compound	case	functional	remark	mean distance from H to 3 Sn neighbours (for the defect's H, 72-site cell, one k-point) [Å]
romarchite (SnO)	vacancy-H pair (v_O–Hᵢ), q = +1, slightly distorted from D2d to Cs	RPBE at r2SCAN's lattice	the H fills the vacancy	2.359